| compound | space group | method | volume [Å³ per atom] |
|---|---|---|---|
| Li₂SeO₃ | P-1, triclinic | r2SCAN+rVV10 | 12.0 |
| GaCrAsO₆ | P4₂nm, tetragonal | r2SCAN+U | 9.4 |
| WRu₄Ga₃ | R-3m, rhombohedral | r2SCAN | 13.8 |
| Ca₅Pt₄ | C2/m, monoclinic | r2SCAN | 23.9 |